Computed values

## monoclinic hafnium dioxide, W_{Hf}–La_{Hf} complex, charge +2, spin 1/2, about C1 symmetry
r2SCAN on HSE06 geometries results
net unpaired spin on all hafnium atoms combined: -0.03 electrons
net unpaired spin on all lanthanum atoms combined: 0.02 electrons
net unpaired spin on all oxygen atoms combined: 1.01 electrons
net unpaired spin on all tungsten atoms combined: 0.00 electrons